Calculated properties

Al(CH$_{3}$)I_ads → Al(CH$_{3}$)_ads + I_ads on aluminum-terminated theta-phase CuAl$_{2}$(001) by harmonic transition-state theory on rev-vdW-DF2 (remark: this method missed its lab check on barriers) → log10 k$_{fwd}$ (s⁻¹) at 200 °C 9.8, log10 k$_{fwd}$ (s⁻¹) at 300 °C 10.4, log10 k$_{fwd}$ (s⁻¹) at 400 °C 10.8, log10 of the reverse reaction rate per site in s⁻¹ at unit coverages and 300 °C 11.3
elementary step Al(CH$_{3}$)$_{2}$* + NiCl$_{2}$* → Al(CH$_{3}$)$_{2}$Cl* + NiCl* on Al/Ni-terminated NiAl(110) by harmonic transition-state theory on optB88-vdW//rev-vdW-DF2 (remark: the same calculation in rev-vdW-DF2 missed its lab check on barriers; the saddle is only one stage's, and another may be higher; DFT didn't follow the whole path) → log₁₀(k$_{1}$/s⁻¹), forward step, per site with θ = 1 for each adsorbed reactant, T = 200 °C 7.9, log₁₀(k$_{1}$/s⁻¹), forward step, per site with θ = 1 for each adsorbed reactant, T = 300 °C 8.5, log₁₀(k$_{1}$/s⁻¹), forward step, per site with θ = 1 for each adsorbed reactant, T = 400 °C 9.0, log10 of the reverse reaction rate per site in s⁻¹ at unit coverages and 300 °C 8.4
RhCl3* -> RhCl2* + Cl* on RhSi(011) with the MnP structure, Si-terminated, in the b < a < c setting by harmonic transition-state theory on RPBE//rev-vdW-DF2 (remark: the barrier may be too low, as DFT didn't follow the whole path; it probably has a faster way to split) → log10 k$_{fwd}$ (s⁻¹) at 200 °C 7.6, log10 k$_{fwd}$ (s⁻¹) at 300 °C 8.5, log10 k$_{fwd}$ (s⁻¹) at 400 °C 9.2, log10 of the reverse reaction rate per site in s⁻¹ at unit coverages and 300 °C 1.3, log10 of the reactive uptake coefficient per gas-surface collision at T = 300 °C 0.0
reaction ring-C6* → chain-C6* on Si-terminated tetragonal WSi2(112), chain-C6: a chain of bare carbon atoms, ring-C6: a ring of bare carbon atoms by harmonic transition-state theory on r2SCAN+rVV10//rev-vdW-DF2 (remark: the same calculation in rev-vdW-DF2 missed its lab check on barriers; the surface itself rearranges; a pose that displaces a surface atom is lower) → log10 k$_{fwd}$ (s⁻¹) at 200 °C 1.6, log10 k$_{fwd}$ (s⁻¹) at 300 °C 3.7, log10 k$_{fwd}$ (s⁻¹) at 400 °C 5.2